Simulation summary

crystal, space group, case, method, remark, result
baddeleyite-type hafnium oxide, -, "hafnium-site molybdenum, total magnetic moment 1 μB for q = -3 and 0 μB for q = -4, metastable configuration at q = -3", DFT (r2SCAN), "one charge is never the lowest (negative U); one charge would lose its carrier to a band; such barriers missed their lab check, and real ones can be far lower", classical capture barrier from the configuration-coordinate curves (electron capture at charge -3) 0.29 eV; Marcus capture barrier (electron capture at charge -3) 0.29 eV
bixbyite In2O3, Ia-3, "vacancy of In, on the In site with 6 O neighbours at a mean 2.19 Å, net spin 2 μB at charge +1 and 1 μB at charge 0", HISS, "the same atoms are lower as another defect; such barriers missed their lab check, and real ones can be far lower", classical capture barrier from the configuration-coordinate curves (electron capture at charge +1) 0.17 eV; Marcus capture barrier (electron capture at charge +1) 0.18 eV
4H-silicon carbide, P63mc, "silicon divacancy, hh configuration (hexagonal Si site + hexagonal Si site), total magnetic moment 6 μB for q = -2 and 5 μB for q = -3, metastable configuration for q = -2", hybrid DFT (HSE06), "the same atoms are lower as another defect; the spin is unsure; the pair isn't bound at some charges; such barriers missed their lab check, and real ones can be far lower", classical capture barrier from the configuration-coordinate curves (electron capture at charge -2) 0.86 eV; Marcus capture barrier (electron capture at charge -2) 0.74 eV
IGZO (InGaZnO4), P2/m, "gallium-site iridium, cation-ordered cell, M = 1 μB at charge +1, M = 2 μB at charge 0", HISS, "such barriers missed their lab check, and real ones can be far lower", classical capture barrier from the configuration-coordinate curves (electron capture at charge +1) 0.00 eV; Marcus capture barrier (electron capture at charge +1) 0.00 eV; classical capture barrier from the configuration-coordinate curves (hole capture at charge 0) 0.40 eV; Marcus capture barrier (hole capture at charge 0) 0.32 eV
hexagonal lanthanum oxide, -, "lanthanum-site manganese, total magnetic moment 3 μB for q = +1 and 4 μB for q = 0, metastable configuration at q = 0", DFT (r2SCAN), "one charge is never the lowest (negative U); the host also self-traps holes; from an extrapolated curve; such barriers missed their lab check, and real ones can be far lower", classical capture barrier from the configuration-coordinate curves (hole capture at charge 0) 0.01 eV
diamond cubic silicon, Fd-3m, "substitutional tin adjacent to the hydrogen interstitial, total magnetic moment 0 μB for q = +1 and 1 μB for q = 0, metastable configuration at q = 0", HISS, "one charge is never the lowest (negative U); from an extrapolated curve; such barriers missed their lab check, and real ones can be far lower", classical capture barrier from the configuration-coordinate curves (electron capture at charge +1) 0.02 eV
C, Fd-3m, "Mo on C's site, net spin 0 μB at charge +2 and 1 μB at charge +1", DD-r2SCAN, "such barriers missed their lab check, and real ones can be far lower", classical capture barrier from the configuration-coordinate curves (hole capture at charge +1) 0.32 eV; Marcus capture barrier (hole capture at charge +1) 0.15 eV
α-quartz SiO2, P3221, "vacancy of Si, net spin 1 μB at charge -1 and 0 μB at charge -2, in a metastable form at charge -1", DD-r2SCAN, "one charge is never the lowest (negative U); such barriers missed their lab check, and real ones can be far lower", classical capture barrier from the configuration-coordinate curves (electron capture at charge -1) 1.93 eV; Marcus capture barrier (electron capture at charge -1) 1.81 eV